First-principles data

formula, symmetry, system, measured, method, remark, result
MgCd2ZnO4, P1, -, -, r²SCAN, -, lattice parameter along the a axis 3.370 Å; b-axis lattice constant 5.872 Å; c 5.964 Å
Fe6CoPt, Pmmm, "ruthenium-on-cobalt substitution, 1 in every 4 substituted", -, r²SCAN, -, lattice parameter along the a axis 2.896 Å; b-axis lattice constant 4.150 Å; c 8.254 Å; ⟨d⟩ from the doped site to its 8 NNs 2.521 Å; relative variation of the volume per atom 1.034 %
graphite (carbon), P6_3/mmc, -, "a = 2.456, c = 6.706 Å (graphite)", r²SCAN+rVV10, -, lattice parameter along the a axis 2.456 Å
Ti5Sb, Cmmm, -, -, r²SCAN, -, lattice parameter along the a axis 4.038 Å; b-axis lattice constant 13.18 Å; c 3.988 Å; ρ 5.651 g/cc; average nearest-neighbour interatomic distance 2.838 Å; shortest interatomic distance 2.838 Å
RaPo, Fm-3m, -, -, HSE06, -, lattice parameter along the a axis 7.375 Å; ρ 7.202 g/cc; average nearest-neighbour interatomic distance 3.688 Å; shortest interatomic distance 3.688 Å
HgIn2PbCl4, C2/m, -, -, r²SCAN, -, lattice parameter along the a axis 13.21 Å; b-axis lattice constant 4.380 Å; c 9.031 Å
MnAu12Ag3, P4/mmm, -, -, PBEsol, -, lattice parameter along the a axis 4.098 Å; c 15.97 Å
Ca4AsBiO, I4mm, "nitrogen-on-oxygen substitution, 1 in every 5 substituted", -, r²SCAN, -, lattice parameter along the a axis 4.628 Å; c 16.30 Å; ⟨d⟩ from the doped site to its 5 NNs 2.355 Å; relative variation of the volume per atom 0.338 %
Ba2HfTe4, P2_1/m, "scandium-on-hafnium substitution, 1 in every 4 substituted", -, r²SCAN, -, lattice parameter along the a axis 8.001 Å; b-axis lattice constant 7.518 Å; c 9.852 Å; ⟨d⟩ from the doped site to its 4 NNs 2.752 Å; relative variation of the volume per atom -1.709 %
Mg4Pd5Bi4, R3m, "In substituting for Mg (13-fold site), 25% In", -, r²SCAN, -, lattice parameter along the a axis 4.621 Å; c 45.48 Å; ⟨d⟩ from the doped site to its 13 NNs 3.099 Å; relative variation of the volume per atom 1.604 %
V3MoO6, R3, "nitrogen-on-oxygen substitution (site 2 of 2), 1 in every 24 substituted", -, r²SCAN, doubtful, lattice parameter along the a axis 4.960 Å; c 14.35 Å; ⟨d⟩ from the doped site to its 4 NNs 1.975 Å; relative variation of the volume per atom -0.246 %
LaY2Sc3O9, P1, -, -, r²SCAN, -, lattice parameter along the a axis 3.385 Å; b-axis lattice constant 7.044 Å; c 8.507 Å
CoTeS, P3m1, -, -, r²SCAN+rVV10, -, lattice parameter along the a axis 3.472 Å; c 5.399 Å; ρ 6.439 g/cc; average nearest-neighbour interatomic distance 2.342 Å; average interlayer spacing 5.399 Å
Ta4Pd, P-1, -, -, r²SCAN, -, lattice parameter along the a axis 3.384 Å; b-axis lattice constant 5.346 Å; c 5.351 Å; ρ 15.82 g/cc; average nearest-neighbour interatomic distance 2.813 Å; mean separation ⟨d⟩ between palladium and its 14 closest neighbors 3.025 Å
RbBe2F5, C2, -, -, HSE06, -, lattice parameter along the a axis 8.200 Å; b-axis lattice constant 4.605 Å; c 6.349 Å
CsCl-type YAl, -, "strontium-on-yttrium substitution, 1 in every 16 substituted", -, r²SCAN, -, lattice parameter along the a axis 3.616 Å; ⟨d⟩ from the doped site to its 8 NNs 3.198 Å; relative variation of the volume per atom 1.463 %
Ga2Al6N7P, P3m1, "Pb substituting for Al (site 6 of 6), 1 in 18", -, r²SCAN, -, lattice parameter along the a axis 3.224 Å; c 21.04 Å; ⟨d⟩ from the doped site to its 4 NNs 2.423 Å; relative variation of the volume per atom 2.443 %
ZnAl2SeTe3, P1, -, -, r²SCAN, -, lattice parameter along the a axis 5.936 Å; b-axis lattice constant 5.945 Å; c 7.143 Å
bismuth disulfide (BiS2), C2/m, "lead-on-bismuth substitution (site 1 of 2), 1 in every 12 substituted", -, r²SCAN+D3(BJ), -, lattice parameter along the a axis 15.74 Å; b-axis lattice constant 4.026 Å; c 11.39 Å; ⟨d⟩ from the doped site to its 5 NNs 2.911 Å; relative variation of the volume per atom -0.195 %
Fe2SnBiO6, R3, -, -, r²SCAN, not the ground state, lattice parameter along the a axis 5.451 Å; c 14.25 Å
gadolinium stannate (Gd2Sn2O7), Fd-3m, -, a = 10.46 Å (pyrochlore), PBEsol, -, lattice parameter along the a axis 10.45 Å
NiPSe3, C2/m, "Ge substituting for P, 1 in 6", -, r²SCAN+rVV10, not the ground state, lattice parameter along the a axis 6.145 Å; b-axis lattice constant 10.65 Å; c 6.901 Å; ⟨d⟩ from the doped site to its 4 NNs 2.321 Å; relative variation of the volume per atom -0.089 %
NbNi9Si2, P4/mmm, -, -, r²SCAN, -, lattice parameter along the a axis 3.543 Å; c 10.48 Å
Nb2IrCo3, P6_3/mmc, -, -, r²SCAN, -, lattice parameter along the a axis 4.770 Å; c 8.073 Å; ρ 11.58 g/cc; average nearest-neighbour interatomic distance 2.497 Å; shortest interatomic distance 2.328 Å
YCuSi, P6_3/mmc, "lanthanum-on-yttrium substitution, 1 in every 8 substituted", -, r²SCAN, -, lattice parameter along the a axis 4.111 Å; c 7.781 Å; ⟨d⟩ from the doped site to its 12 NNs 3.117 Å; relative variation of the volume per atom 1.959 %
CrB-type zirconium monosilicide, -, "tin-on-silicon substitution, 1 in every 12 substituted", -, r²SCAN, -, lattice parameter along the a axis 3.796 Å; b-axis lattice constant 10.03 Å; c 3.796 Å; ⟨d⟩ from the doped site to its 9 NNs 2.830 Å; relative variation of the volume per atom 2.540 %
MgLa2Zn4Si3, P-4m2, "nickel-on-zinc substitution (site 3 of 3), doped with 6.25% nickel", -, r²SCAN, -, lattice parameter along the a axis 4.240 Å; c 10.59 Å; ⟨d⟩ from the doped site to its 5 NNs 2.421 Å; relative variation of the volume per atom -0.977 %
indium phosphide (InP), -, "cobalt-on-indium substitution, 1 in every 16 substituted", -, r²SCAN, -, lattice parameter along the a axis 5.860 Å; ⟨d⟩ from the doped site to its 4 NNs 2.298 Å; relative variation of the volume per atom -2.375 %
PuBr3, Cmcm, -, -, rVV10, -, lattice parameter along the a axis 4.073 Å; b-axis lattice constant 12.79 Å; c 9.214 Å
KRhSe2, R3m, "Mn substituting for Rh, 25% Mn", -, r²SCAN, -, lattice parameter along the a axis 3.840 Å; c 21.96 Å; ⟨d⟩ from the doped site to its 6 NNs 2.626 Å; relative variation of the volume per atom 1.584 %
NaAlH4, I41/a, -, "a = 5.024, c = 11.353 Å (scheelite type), density 1.28 g/cm³ (tetragonal)", HSE06, -, lattice parameter along the a axis 4.977 Å; c 11.05 Å; ρ 1.310 g/cc; average nearest-neighbour interatomic distance 1.759 Å; shortest interatomic distance 1.632 Å
CaLaPd4Ge2, P-6m2, "tin-on-germanium substitution, 1 in every 8 substituted", -, r²SCAN, -, lattice parameter along the a axis 4.399 Å; c 9.707 Å; ⟨d⟩ from the doped site to its 6 NNs 2.681 Å; relative variation of the volume per atom 1.077 %